First-principles data

Within HSE06, Pb2SnSe2Te [P3m1] is found to have a formation energy from the elements of -0.49 eV atom⁻¹. Within LAK, Ge3Si2C [I-4m2] (remark: doubtful: it includes the strain energy of another functional's geometry) is found to have a formation energy from the elements of 0.43 eV atom⁻¹. Within r2SCAN, MgCd3O4 [Cmmm] is found to have a formation energy from the elements of -1.64 eV atom⁻¹. InSeF [C2/m] was studied in rSCAN (remark: doubtful: it includes the strain energy of another functional's geometry), where its formation energy from the elements equals -1.59 eV atom⁻¹. Within BEEF-vdW, Ga5As3Sb2 [Imm2] is found to have a formation energy from the elements of -0.26 eV atom⁻¹. KIrSe2 [P-3m1] was studied in PBEsol, where its formation energy from the elements equals -0.64 eV atom⁻¹. Within PBEsol, Mn3ZnS2Te2 [Pm] is found to have a formation energy from the elements of -0.31 eV atom⁻¹. Within PBEsol, TiNbGa2 [P4/mmm] is found to have a formation energy from the elements of -0.43 eV atom⁻¹.